We ran r2SCAN meta-GGA on beta-CeZnPO and found that its calculated direct band gap is 0.55 eV.
When SrBiO2Cl (No. 65) is calculated with r2SCAN meta-GGA, the volume is 20.5 A^3/atom.